First-principles data

[r2SCAN+rVV10//rev-vdW-DF2] reaction Ti(N(CH3)2)Cl2* → TiCl2* + N(CH3)2* on Si/Ti-terminated C54-TiSi2(131) (axes a < b < c) (remark: this method puts whole depositions too far uphill): reaction energy with each species adsorbed separately = 0.33 eV